Computed values

We ran r²SCAN molecular dynamics on the recoil ejection of Mo from the surface of N/Mo(100) at a coverage of 1.3 atoms/nm² (Mo launched straight out along the surface normal, 9×Mo-Mo + 1×Mo-N bonds, 0.60 Å under the highest atom, A = 0.79 nm², T = 0 K) (remark: this method missed its lab check on differences between elements' cohesive energies; r2SCAN probably overstates the slab's magnetism; from the kinematics of one elastic head-on hit from behind, so not a sputtering threshold) and found that its lowest helium ion kinetic energy that can impart the threshold recoil is 43.0 eV, its lowest neon ion kinetic energy that can impart the threshold recoil is 11.5 eV, its lowest argon ion kinetic energy that can impart the threshold recoil is 7.97 eV, its lowest krypton ion kinetic energy that can impart the threshold recoil is 6.65 eV, its lowest xenon ion kinetic energy that can impart the threshold recoil is 6.78 eV and its threshold electron energy for knock-on ejection is 235 keV.

When the recoil ejection of Hf from the surface of bare amorphous HfO2 (kick along the outward normal to the Hf atom, which has 5 Hf-O bonds to the surface and lies 1.85 Å below the highest atom, 1.19 nm² cell at 0 K) is calculated with r²SCAN molecular dynamics (remark: not checked against measurements; may be off, as the trajectory didn't conserve energy well; a weaker kick sends it skimming sideways, and might free it in the end; a learned potential made the glass; from the kinematics of one elastic head-on hit from behind, so not a sputtering threshold), the lowest helium ion kinetic energy that can impart the threshold recoil is 222 eV, the lowest neon ion kinetic energy that can impart the threshold recoil is 52.1 eV, the lowest argon ion kinetic energy that can impart the threshold recoil is 31.8 eV, the lowest krypton ion kinetic energy that can impart the threshold recoil is 21.9 eV, the lowest xenon ion kinetic energy that can impart the threshold recoil is 19.5 eV and the threshold electron energy for knock-on ejection is 846 keV.